[r²SCAN+rVV10, with faces that a learned potential relaxed and DFT didn't] tetragonal HfAsSe (#129): formation energy of a 5 nm particle, from slabs that a learned potential relaxed and DFT didn't = -0.959 eV per atom